Calculated properties

When a random distribution of molybdenum vacancies in molybdenum disilicide [I4/mmm, tetragonal] (3.2 per 100 lattice sites, or 10% of the Mo sites) is calculated with r²SCAN on PBEsol geometries, the approx. Mo share of PDOS(E_F) is 74 % and the approx. Si share of PDOS(E_F) is 26 %.

When gaseous TaCl5(AsH3) is calculated with PBE0-D3(BJ), the permanent electric dipole moment is 3.45 D, the ε_HOMO is -8.55 eV, the calculated HOMO-LUMO separation is 5.24 eV, the vibrational zero-point energy is 81.6 kJ mol⁻¹, the standard molar entropy at 298 K is 469 J/(mol K) and the harmonic frequency of the strongest IR band is 358 cm^-1.

When an isolated pair of neutral Pd and Au atoms (lowest electronic state found, positive if the Au end is positive) is calculated with scalar-relativistic r²SCAN, the dipole moment with the atoms 0.4 Å apart is 0.43 D, the dipole moment with the atoms 0.45 Å apart is -1.16 D, the dipole moment with the atoms 0.5 Å apart is -2.29 D, the dipole moment with the atoms 0.6 Å apart is -1.70 D, the dipole moment with the atoms 0.7 Å apart is -1.12 D and the dipole moment with the atoms 0.8 Å apart is -0.73 D.

We ran r²SCAN+rVV10//rev-vdW-DF2 on the surface step Al(C2H5)3* + RhF6* → Al(C2H5)3F* + RhF5* on the Al/Rh-terminated (110) face of RhAl (remark: the same calculation in rev-vdW-DF2 missed its lab check; a lower minimum lies just before the saddle; the saddle is mainly another motion than the bond's breaking; further bonds break past the saddle; the top lies below the separated reactants or products) and found that its activation energy relative to the separately adsorbed reactants is -1.28 eV.